First-principles data

Within DFT-PBEsol, perovskite CaTiO₃ with 4 Ca replaced by La and 4 Ti by Sc in a supercell of 8 formula units (one quasi-random cell, stress-free) (remark: not checked against measurements; the perovskite cell's tilts and polarity may come from its cation order) is found to have an energy relative to 0.5 perovskite CaTiO3 + 0.5 perovskite LaScO3 of 62.4 meV per formula unit.